At the vdW-DF3-opt1 level, N4 Nb2 V1 Zr1 (Pmm2) shows an electronic density of states near the Fermi level (within about 0.2 eV) of 0.462 states/eV per atom. According to HISS, Al1 As3 In4 N2 (R3m) has an electronic density of states near the Fermi level (within about 0.2 eV) of 0.066 states/eV per atom. At the DFT-LDA level, Ba1 Be1 H1 P1 (P3m1) shows a calculated band gap of 1.2 eV. At the r2SCAN meta-GGA level, Au1 Cu1 Ga1 In1 Se1 Te3 (P1) shows a formation energy per atom of -0.3 eV atom⁻¹. According to r²SCAN+SOC, Au1 In2 (I4/mcm) has a formation energy per atom of -0.2 eV atom⁻¹. When Au1 In2 (Fm-3m) is measured, the formation enthalpy is -18 kcal/mol (298.15 K). At the GGA-PBEsol level, Al2 Nb1 Ru4 Ti1 (P4/mmm) (remark: without LO-TO splitting) shows a highest optical phonon frequency at Γ of 366 1/cm. According to PET-OMat-S (machine-learned potential), ordered Ta0.5Nb1.5Sn (Amm2) has a formation energy per atom of -0.1 eV atom⁻¹. According to r2SCAN meta-GGA, Al5 N4 P1 (I-4m2) has a formation energy per atom of -1.3 eV atom⁻¹. According to PET-OMat-S (machine-learned potential), ordered Cs0.5Rb0.5ZnSb (P-3m1) has an elastic modulus C44 of 9.75 GPa, a polycrystalline Poisson's ratio ν (Hill average) of 0.208, a polycrystalline P-wave velocity of 3.141 km s⁻¹, a vt (polycrystal) of 1.906 km s⁻¹ and a Debye temperature ΘD from the average sound velocity of 189.5 K. At the GGA-PBEsol level, Au1 Hf1 Pt2 (P4/mmm) shows a lowest optical-branch frequency at the BZ center (negative for an imaginary mode) of 86.95 1/cm. At the rVV10 level, H2 Hg2 O3 (P-3m1) shows an electronic density of states near the Fermi level (within about 0.2 eV) of 0.302 states/eV per atom, an elastic modulus C11 of 83.12 GPa, an elastic modulus C12 of 59.48 GPa, an elastic modulus C13 of 33.89 GPa, an elastic modulus C33 of 70.24 GPa and an elastic modulus C44 of -0.08 GPa. According to GGA-PBEsol, Ge1 Hg1 Sb2 (R-3m) has an elastic modulus C13 of 57.01 GPa, an elastic modulus C33 of 80.35 GPa, an elastic modulus C44 of 41.81 GPa, a polycrystalline Poisson's ratio ν (Hill average) of 0.339, a polycrystalline P-wave velocity of 3.340 km s⁻¹ and a vt (polycrystal) of 1.647 km s⁻¹.